According to MACE-MPA-0+D3(BJ) (machine-learned potential), K₂MnS₂ [Ibam] (uniaxially strained by -1.6% along [100]) has a strain energy per atom of 0.443 meV atom⁻¹ and a uniaxial stress (tension positive) of -0.347 GPa.
According to DFT-r2SCAN, CaPd₂Ge₂ [I4/mmm] ((001) plane strained biaxially by -1.5%) (remark: doubtful) has a strain energy per atom of 2.536 meV atom⁻¹.
According to GFN1-xTB (tight binding), ordered Sn₀.₂₅Ge₀.₇₅ [P6₃mc] (uniaxially strained by +3% along [0001]) has a strain energy per atom of 6.190 meV atom⁻¹ and a uniaxial stress (tension positive) of 2.478 GPa.
At the PET-OMat-S (machine-learned potential) level, Zr₆CN₅ [P2/m] (uniaxially strained by +2.4% along [100]) shows a strain energy per atom of 6.962 meV atom⁻¹ and a uniaxial stress (tension positive) of 7.591 GPa.
At the EAM (force field) level, FePdNi₂ [Pmm2] (+2.25% shear, axes [010] and [100]) shows a strain energy per atom of 1.630 meV atom⁻¹ and a tangential stress of 1.899 GPa.
At the GFN1-xTB (tight binding) level, a sheet of WMo2S4TeSe (-3% biaxial strain in its plane) shows a strain energy per atom of 18.77 meV atom⁻¹ and a mean normal membrane stress (tension positive) of -3.452 N/m.
According to EAM (force field), Ru ((0001) plane strained biaxially by +1%) has a strain energy per atom of 2.700 meV atom⁻¹ and an average in-plane normal stress (+ tensile, − compressive) of 1.731 GPa.
According to PW91, Cd₃Hg₂Zn₂Te₇ [R3m] ((0001) plane strained biaxially by +0.75%) has a strain energy per atom of 0.787 meV atom⁻¹ and an average in-plane normal stress (+ tensile, − compressive) of 0.498 GPa.
According to PET-MAD-S 1.6 (machine-learned potential), AlB2-type ZrB2 [P6/mmm] (-3.6% biaxial strain in the (0001) plane) has a strain energy per atom of 33.46 meV atom⁻¹ and an average in-plane normal stress (+ tensile, − compressive) of -15.89 GPa.
According to DFT-PBE, LaLuAl2O6 [R32] (+3% biaxial strain in the (0001) plane, other dimensions held) (remark: doubtful) has a strain energy per atom of 26.89 meV atom⁻¹.
According to DFT (LDA), SnGeSiN₄ [P2₁/m] ((001) plane strained biaxially by -3%) has a strain energy per atom of 22.25 meV atom⁻¹ and an average in-plane normal stress (+ tensile, − compressive) of -9.396 GPa.
According to DFT-r2SCAN, a two-dimensional crystal of PtSe₂ (ε_biax = +3% in plane) has a strain energy per atom of 22.19 meV atom⁻¹ and a mean normal membrane stress (tension positive) of 2.867 N/m.
At the DFT-PBEsol level, TiSiN₂O [Cc] (uniaxially strained by -1% along [001]) shows a strain energy per atom of 0.571 meV atom⁻¹ and a uniaxial stress (tension positive) of -1.235 GPa.
At the PET-MAD-S 1.6 (machine-learned potential) level, GaAlAsSb [R3m] (+2% biaxial strain in the (10-10) plane) shows a strain energy per atom of 7.842 meV atom⁻¹ and an average in-plane normal stress (+ tensile, − compressive) of 2.336 GPa.
At the DFT (LDA) level, ScCu₂InO₄ [P3̄m1] ((0001) plane strained biaxially by -1%) shows a strain energy per atom of 1.983 meV atom⁻¹ and an average in-plane normal stress (+ tensile, − compressive) of -2.263 GPa.
According to SevenNet-l3i5 (machine-learned potential), MnFe₂Ni₃ [P2/m] ((001) plane strained biaxially by -1.5%) has a strain energy per atom of 6.807 meV atom⁻¹ and an average in-plane normal stress (+ tensile, − compressive) of -6.659 GPa.
At the PET-OMat-S (machine-learned potential) level, coesite (SiO₂) [C2/c] ((001) plane strained biaxially by +0.75%) shows a strain energy per atom of 0.872 meV atom⁻¹ and an average in-plane normal stress (+ tensile, − compressive) of 1.537 GPa.
At the PET-MAD-S 1.6 (machine-learned potential) level, a two-dimensional crystal of Bi₂Sb₂SeTe₅ (+3% uniaxial strain along the shortest lattice vector, other dimensions fixed) shows a strain energy per atom of 4.572 meV atom⁻¹ and an in-plane uniaxial stress (+ tensile, − compressive) of 1.479 N/m.
At the DFT-PBEsol level, Ge2N2O [Cmc21] (-2.4% biaxial strain in the (100) plane) shows a strain energy per atom of 9.508 meV atom⁻¹ and an average in-plane normal stress (+ tensile, − compressive) of -4.136 GPa.
According to DFT-PBEsol, a sheet of Sn2PtSSe5 (+3% biaxial strain in its plane) has a strain energy per atom of 18.41 meV atom⁻¹ and a mean normal membrane stress (tension positive) of 2.332 N/m.
At the MACE-MPA-0 (machine-learned potential) level, Al2TaNbO8 [Cm] (-1% biaxial strain in the (010) plane) shows a strain energy per atom of 2.474 meV atom⁻¹ and an average in-plane normal stress (+ tensile, − compressive) of -3.298 GPa.
At the DFT-PBEsol level, HfSiO4 [P2] (-0.75% uniaxial strain along [010]) shows a strain energy per atom of 0.204 meV atom⁻¹ and a uniaxial stress (tension positive) of -0.414 GPa.
According to DFT-PBEsol, rhombohedral GeTe ((112̄0) plane strained biaxially by +1.6%) has a strain energy per atom of 3.860 meV atom⁻¹ and an average in-plane normal stress (+ tensile, − compressive) of 1.436 GPa.
According to DFT (LDA), In2Ga2NAs3 [Pm] (+1% biaxial strain in the (100) plane) has a strain energy per atom of 2.001 meV atom⁻¹ and an average in-plane normal stress (+ tensile, − compressive) of 1.479 GPa.
At the MACE-MPA-0 (machine-learned potential) level, FeCoB [Fmmm] (+1.6% biaxial strain in the (100) plane) shows a strain energy per atom of 6.276 meV atom⁻¹ and an average in-plane normal stress (+ tensile, − compressive) of 6.854 GPa.
According to GFN1-xTB (tight binding), Bi2Te3 [R-3m] (-2.25% biaxial strain in the (0001) plane, other dimensions held) has a strain energy per atom of 14.40 meV atom⁻¹ and an average in-plane normal stress (+ tensile, − compressive) of -3.660 GPa.
At the DFT-PBEsol level, a sheet of Hf2TiSnS8 (+1% uniaxial strain in its plane, at right angles to a shortest lattice vector) shows a strain energy per atom of 0.711 meV atom⁻¹ and an in-plane uniaxial stress (+ tensile, − compressive) of 0.686 N/m.
At the DFT-PBE level, NbWAl10 [P312] (+1.5% biaxial strain in the (0001) plane, other dimensions held) shows a strain energy per atom of 5.819 meV atom⁻¹ and an average in-plane normal stress (+ tensile, − compressive) of 3.734 GPa.
According to r²SCAN+D4, tetragonal BiOBr [P4/nmm] (uniaxial ε_[100] = +1.5%, ε⊥ = 0) has a strain energy per atom of 1.680 meV atom⁻¹ and a uniaxial stress (tension positive) of 1.816 GPa.
According to DFT-PBE, Ru3PtRh2 [P3m1] (-3% biaxial strain in the (0001) plane, other dimensions held) (remark: doubtful: it includes the strain energy of another functional's geometry) has a strain energy per atom of 171.8 meV atom⁻¹.
According to PET-OMat-S (machine-learned potential), CaCu5-type SrCu₅ ((0001) plane strained biaxially by +3%) has a strain energy per atom of 8.858 meV atom⁻¹ and an average in-plane normal stress (+ tensile, − compressive) of 2.809 GPa.
At the MACE-MPA-0 (machine-learned potential) level, Ag₅SnPbO₆ [P312] (uniaxial ε_[112̄0] = -2.25%, ε⊥ = 0) shows a strain energy per atom of 3.086 meV atom⁻¹ and a uniaxial stress (tension positive) of -2.997 GPa.